Computed values

[HSE06-D3(BJ)//r2SCAN+rVV10] amorphous HfO2 with 6.7 OH per nm², reaction O-H* + Hf(NMe2)4 → O-Hf(NMe2)3* + HNMe2 (Hf(NMe2)4 = tetrakis(dimethylamido)hafnium) at a full inhibitor layer of benzotriazole (bound by benzotriazole + OH* → C6H4N3* + H2O; 4.2 per nm²), 1.19 nm² cell (remark: not checked against measurements; a higher saddle may lie on the way; a surface atom is drawn up, over an unknown barrier; an unconfirmed saddle; one patch of a glass that a learned potential made): transition-state energy (relative to the separated reactants) = 2.67 eV, activation barrier (from the adsorbed state) = 3.52 eV, shift of the transition-state energy by the inhibitor (inhibited less uninhibited surface, each at its best site) = 4.73 eV
[rev-vdW-DF2//r2SCAN+rVV10] bare TiN(100), reaction [C2H5S]* + Ru(EtCp)2 → EtCp* + [C2H5S]Ru(EtCp) (Ru(EtCp)2 = bis(ethylcyclopentadienyl)ruthenium) at a full inhibitor layer of diethyl disulfide (bound by Et2S2 → 2 C2H5S*; 2.8 per nm²), less one molecule per cell,, 1.78 nm² cell (remark: not checked against measurements): reaction energy (from the separated reactants to the separated products) = 2.10 eV
[optB88-vdW//r2SCAN+rVV10] α-cristobalite SiO₂(101) surface with a single-silanol density of 4.9 nm⁻², reaction O-H* + Ru(PhEt)(Et-chd) → O-Ru(Et-chd)(PhEt·H)* (Ru(PhEt)(Et-chd) = (1-ethyl-1,4-cyclohexadiene)(ethylbenzene)ruthenium), A = 1.63 nm² per cell (remark: not checked against measurements): reaction energy (from the separated reactants to the adsorbed products, with the surface annealed) = -0.55 eV